Calculated properties

We ran r²SCAN on ordered TiNb$_{0.5}$Ta$_{0.5}$N$_{2}$ (space group Cmmm, no. 65) (at the lattice parameters of Ti$_{2}$NbVN$_{4}$) and found that its mean distance to the nearest neighbour is 2.114 Å and its mean distance from the Ta site to its 6 nearest neighbours is 2.104 Å. When CaZn$_{5}$ (space group P6/mmm, no. 191) (at the lattice parameters of YZn$_{5}$) is calculated with GGA-PBEsol, the mean distance to the nearest neighbour is 2.632 Å and the mean distance from the Ca site to its 18 nearest neighbours is 3.224 Å. We ran GGA-PBEsol on Hf$_{2}$NbC$_{2}$N (space group I4mm, no. 107) (at the lattice parameters of Hf$_{2}$ZrC$_{2}$N) and found that its mean distance to the nearest neighbour is 2.270 Å and its mean distance from the Nb site to its 6 nearest neighbours is 2.295 Å. We ran GGA-PBEsol on vacancy-ordered double perovskite Cs$_{2}$TeI$_{6}$ (+2.4% (001) biaxial strain, out-of-plane dimension fixed) and found that its mean distance to the nearest neighbour is 3.211 Å, its shortest distance from Te to its first shell of neighbours is 2.938 Å and its longest distance from Te to its first shell of neighbours is 2.943 Å. When BN (space group Fmm2, no. 42) (+3% (010) biaxial strain, out-of-plane dimension fixed) is calculated with rev-vdW-DF2, the mean distance to the nearest neighbour is 1.493 Å, the shortest distance from B to its first shell of neighbours is 1.493 Å and the longest distance from B to its first shell of neighbours is 1.494 Å. When Mo$_{2}$Al$_{3}$ (space group I4/mmm, no. 139) (at the lattice parameters of Ru$_{2}$Al$_{3}$) is calculated with GGA-PBEsol, the mean distance to the nearest neighbour is 2.587 Å and the mean distance from the Mo site to its 14 nearest neighbours is 2.765 Å. We ran GGA-PBEsol on B$_{3}$N$_{2}$As (space group I$\bar{4}$m2, no. 119) (+1.6% (001) biaxial strain, out-of-plane dimension fixed) and found that its mean distance to the nearest neighbour is 1.718 Å, its shortest distance from As to its first shell of neighbours is 1.964 Å and its longest distance from As to its first shell of neighbours is 1.964 Å. When IrAg (space group P$\bar{6}$m2, no. 187) (at the lattice parameters of IrCu) is calculated with GGA-PBEsol, the mean distance to the nearest neighbour is 2.627 Å and the mean distance from the Ag site to its 12 nearest neighbours is 2.640 Å. When Hf$_{2}$ZrC$_{2}$N (space group P$\bar{3}$m1, no. 164) (at the lattice parameters of Hf$_{2}$TaC$_{2}$N) is calculated with GGA-PBEsol, the mean distance to the nearest neighbour is 2.238 Å and the mean distance from the Zr site to its 6 nearest neighbours is 2.294 Å. We ran GGA-PBEsol on ScGaAlN$_{3}$ (space group P3m1, no. 156) (at the lattice parameters of ScInAlN$_{3}$) and found that its mean distance to the nearest neighbour is 2.177 Å and its mean distance from the Ga site to its 6 nearest neighbours is 2.205 Å. We ran GGA-PBEsol on ordered Sc$_{0.5}$In$_{0.5}$N (space group P$\bar{4}$m2, no. 115) (+2.4% [001] uniaxial strain, lateral dimensions fixed) and found that its mean distance to the nearest neighbour is 2.123 Å, its shortest distance from N to its first shell of neighbours is 2.104 Å and its longest distance from N to its first shell of neighbours is 2.179 Å. When NbTa$_{2}$CN$_{2}$ (space group P$\bar{6}$m2, no. 187) (at the lattice parameters of NbW$_{2}$CN$_{2}$) is calculated with GGA-PBEsol, the mean distance to the nearest neighbour is 2.183 Å and the mean distance from the Ta site to its 6 nearest neighbours is 2.199 Å. We ran r²SCAN on ordered Sc$_{0.5}$Al$_{0.5}$N (space group P4/nmm, no. 129) (+2.4% (001) biaxial strain, out-of-plane dimension fixed) and found that its mean distance to the nearest neighbour is 2.002 Å, its shortest distance from Sc to its first shell of neighbours is 2.127 Å and its longest distance from Sc to its first shell of neighbours is 2.353 Å. When RhPtAgAl$_{3}$ (space group P4mm, no. 99) (at the lattice parameters of RhPtNiAl$_{3}$) is calculated with GGA-PBEsol, the mean distance to the nearest neighbour is 2.544 Å and the mean distance from the Ag site to its 8 nearest neighbours is 2.641 Å. When ordered Sc$_{0.5}$Ga$_{0.5}$N (space group P$\bar{4}$m2, no. 115) (at the lattice parameters of ScAlN$_{2}$) is calculated with GGA-PBEsol, the mean distance to the nearest neighbour is 1.977 Å and the mean distance from the Ga site to its 4 nearest neighbours is 1.955 Å. When rock-salt CaS (+1.5% (001) biaxial strain, out-of-plane dimension fixed) is calculated with GGA-PBEsol, the mean distance to the nearest neighbour is 2.816 Å, the shortest distance from S to its first shell of neighbours is 2.816 Å and the longest distance from S to its first shell of neighbours is 2.858 Å. When Ca$_{3}$AsCl$_{3}$ (space group Pm$\bar{3}$m, no. 221) (at the lattice parameters of Ca$_{3}$PCl$_{3}$) is calculated with GGA-PBEsol, the mean distance to the nearest neighbour is 2.813 Å and the mean distance from the As site to its 6 nearest neighbours is 2.813 Å. When ScCu2Ga (space group Fm-3m) (on the lattice of ScNi2Ga) is calculated with GGA-PBEsol, the mean distance to the nearest neighbour is 2.582 Å and the mean distance from the Cu site to its 8 nearest neighbours is 2.582 Å. We ran GGA-PBEsol on InGaN2 (space group P3m1) (+2.4% biaxial strain in the (0001) plane, other dimensions held) and found that its mean distance to the nearest neighbour is 2.020 Å, its shortest distance from N to its first shell of neighbours is 1.945 Å and its longest distance from N to its first shell of neighbours is 2.191 Å. When CuAl2 (space group P-3m1) (on the lattice of NiAl2) is calculated with GGA-PBEsol, the mean distance to the nearest neighbour is 2.503 Å and the mean distance from the Cu site to its 6 nearest neighbours is 2.503 Å. We ran GGA-PBEsol on Nb$_{3}$CN (space group R3m, no. 160) (at the lattice parameters of Zr$_{3}$CN) and found that its mean distance to the nearest neighbour is 2.241 Å and its mean distance from the Nb site to its first shell of neighbours is 2.279 Å. When Li$_{2}$CN$_{2}$ (space group I4/mmm, no. 139) (+3.6% shear deformation between [100] and [001]) is calculated with GGA-PBEsol, the mean distance to the nearest neighbour is 1.563 Å, the shortest distance from N to its first shell of neighbours is 1.235 Å and the longest distance from N to its first shell of neighbours is 1.235 Å. When LuPt$_{3}$ (space group Pm$\bar{3}$m, no. 221) (at the lattice parameters of ScPt$_{3}$) is calculated with GGA-PBEsol, the mean distance to the nearest neighbour is 2.795 Å and the mean distance from the Lu site to its 12 nearest neighbours is 2.795 Å. We ran GGA-PBEsol on fluorite-type PtGa$_{2}$ (+3.38% shear deformation between [110] and [001]) and found that its mean distance to the nearest neighbour is 2.553 Å, its shortest distance from Pt to its first shell of neighbours is 2.553 Å and its longest distance from Pt to its first shell of neighbours is 2.574 Å.